Within HSE06, the phosphorus–vacancy pair (PGe–VGe) in alpha-germanium (at the measured lattice, charge 0, spin 1/2, about Cs symmetry, nucleus: Ge with 4 Ge at 2.44 to 2.47 Å, 4.18 Å from the atom with the most spin, mean of 2 alike) (remark: probably depends on the cell's size; sensitive to the k-mesh; rough, as it's sensitive to the k-mesh; the isotropic part lacks core polarization) is found to have a ⁷³Ge hyperfine principal value A1 (ordered by increasing magnitude) of -4.37 MHz, a principal HFCC A(⁷³Ge), intermediate in magnitude of -4.64 MHz and a ⁷³Ge principal hyperfine coupling constant (largest in magnitude) of -11.9 MHz.